Task: estimate the r2SCAN result for an In atom (bonded to 5 O; 3.70 Å from the defect) at an O vacancy holding two H (charge 0; as two H on metals; the missing O was bonded to 3 Zn; nearest metals Zn at 1.6 Å, Zn at 2.1 Å, Zn at 2.3 Å, Zn at 3.1 Å and In at 3.7 Å) in InGaZnO4 quenched into the amorphous state at 270 K ps⁻¹ (remark: not checked against measurements; a learned potential made the glass; with the core hole its sign may differ).
Answer: In 1s XPS binding energy shift (initial-state approximation) referenced to the mean of all In sites in the defect-free film -0.19 eV and change in the atom's initial-state In 1s binding energy on introducing the defect 0.03 eV